Calculated properties

At the PBE0-D3(BJ)//ωB97X-D3(BJ) level, IrBr3⁺ formation from gas-phase IrBr4 (e⁻ + IrBr4 → IrBr3⁺ + Br + 2e⁻) (remark: not checked against measurements; a ground state's spin is unsure) shows a thermodynamic energy threshold E_thr at 0 K of 10.93 eV. At the ωB97M-V//ωB97X-D3(BJ) level, the gas-phase dissociative ionization e⁻ + SiH2FCl → SiH2Cl + F⁺ + 2 e⁻ (remark: not checked against measurements) shows a thermodynamic energy threshold E_thr at 0 K of 24.04 eV. At the PBE0-D3(BJ)//ωB97X-D3(BJ) level, the gas-phase dissociative ionization e⁻ + WO2(OEt)2 → WO2(OEt)⁺ + OEt + 2 e⁻ (remark: not checked against measurements; a structure keeps a stray imaginary mode) shows a thermodynamic energy threshold E_thr at 0 K of 13.08 eV. At the r2SCAN-D4//ωB97X-D3(BJ) level, the F⁻ + PdF3⁺ ion-pair channel of gas-phase PdF4 under electron impact (remark: not checked against measurements; a ground state's spin is unsure) shows a thermodynamic energy threshold E_thr at 0 K of 11.23 eV. At the PBE0-D3(BJ)//ωB97X-D3(BJ) level, TeF5⁺ formation from gas-phase TeF6 (e⁻ + TeF6 → TeF5⁺ + F + 2e⁻) (remark: not checked against measurements) shows a thermodynamic energy threshold E_thr at 0 K of 14.80 eV. At the B2GP-PLYP-D3(BJ)//ωB97X-D3(BJ) level, the gas-phase ion-pair formation e⁻ + LaCl2I → LaClI⁺ + Cl⁻ + e⁻ (remark: not checked against measurements) shows a thermodynamic energy threshold E_thr at 0 K of 7.61 eV. According to ωB97M-V//ωB97X-D3(BJ), the gas-phase dissociative electron attachment e⁻ + BCl3(OH2) → BCl2(OH2) + Cl⁻ (remark: not checked against measurements) has a thermodynamic energy threshold E_thr at 0 K of 1.49 eV. At the B2GP-PLYP-D3(BJ)//ωB97X-D3(BJ) level, dissociative electron attachment to gas-phase RuO yielding O⁻ and Ru (remark: not checked against measurements; an atom's spin-orbit lowering may be too small) shows a thermodynamic energy threshold E_thr at 0 K of 3.58 eV. At the B2GP-PLYP-D3(BJ)//ωB97X-D3(BJ) level, the gas-phase dissociative electron attachment e⁻ + AlCl2(OEt) → AlCl2⁻ + OEt (remark: not checked against measurements; a structure keeps a stray imaginary mode) shows a thermodynamic energy threshold E_thr at 0 K of 2.61 eV. According to B2GP-PLYP-D3(BJ)//ωB97X-D3(BJ), the reaction Ni(CO)3(g) + e⁻ → Ni(CO)2⁻(g) + CO(g) (remark: not checked against measurements; the double hybrid and the other functionals disagree; spin-contaminated) has a thermodynamic energy threshold E_thr at 0 K of 3.02 eV. According to PBE0-D3(BJ)//ωB97X-D3(BJ), dissociative electron attachment to gas-phase WF4Cl yielding WF3Cl⁻ + F (remark: not checked against measurements) has a thermodynamic energy threshold E_thr at 0 K of 2.60 eV. At the B2GP-PLYP-D3(BJ)//ωB97X-D3(BJ) level, the gas-phase dissociative ionization e⁻ + Mo(NtBu)(NH2) → Mo(NtBu)⁺ + NH2 + 2 e⁻ (remark: not checked against measurements; spin-contaminated) shows a thermodynamic energy threshold E_thr at 0 K of 10.06 eV.